crystal  system  method  remark  quadrupole coupling C_Q of ¹⁷O [MHz]
a-InGaZnO₄ at a low density of 5.53 g/cm³  O atom (bonded to 2 In and 2 Zn at 1.95 to 2.28 Å), defect-free, quenched sample 8  HSE06 on r2SCAN geometries  such values missed their lab check; a learned potential made the glass  3.16